## MgHfMn2 [P1]
r2SCAN meta-GGA results
atomic volume: 17.6 A^3/atom

## Sc2Ir2B [Amm2]
r2SCAN meta-GGA results
formation energy per atom: -0.88 eV/atom

## (010) MgCoNi surface [Imma, #74]
r2SCAN meta-GGA results
surface energy per unit area: 1.87 J/m^2

## Co3Ni2Pd2Cu5 [P4/nmm, #129]
r2SCAN meta-GGA results
atomic volume: 11.7 A^3/atom

## Ba2Cu2Se3 [Cm]
r2SCAN meta-GGA results
theoretical density: 5.05 g/cm3
cohesive energy Ec: 4.14 eV/atom

## BaZrSe3 [Pnma]
r2SCAN+rVV10 results
magnetic moment per atom: 0.00 μ_B/atom

## BiNbSbSe6 [C2, #5]
r2SCAN+rVV10 results
formation energy per atom: -0.49 eV/atom

## Na4CdOF4 [I4/mmm]
r2SCAN meta-GGA results
B0: 72 GPa

## B2 LaIn
r2SCAN meta-GGA results
theoretical density: 6.80 g/cm3
E_hull (compound itself excluded from the hull): 18 meV atom⁻¹
cohesive energy Ec: 3.81 eV/atom
N(EF): 0.42 per eV per atom

## CrO(SO4) [P212121, #19]
r2SCAN+U results
remark: the magnetic order is undecided
maximum local magnetic moment: 1.86 μB
μ0M: 0.28 T
ferromagnetic stabilization energy relative to the lowest competing magnetic order: 2 meV per magnetic atom

## HfPdGe [Pnma]
r2SCAN meta-GGA results
magnetic moment per atom: 0.00 μ_B/atom

## VFe2B4 [Immm, #71]
r2SCAN meta-GGA results
theoretical density: 6.13 g/cm3
cohesive energy Ec: 6.02 eV/atom
N(EF): 0.379 per eV per atom

## Zr2SbO6 [Cc]
r2SCAN meta-GGA results
formation energy per atom: -2.96 eV/atom

## MgSiO2(TeO3) [R-3, #148]
r2SCAN+rVV10 results
magnetic moment per atom: 0.00 μ_B/atom

## Ta2Zn4N [P3, #143]
r2SCAN meta-GGA results
formation energy per atom: -0.40 eV/atom

## CrHf3N5 [Cmc21, #36]
r2SCAN meta-GGA results
magnetic moment per atom: 0.00 μ_B/atom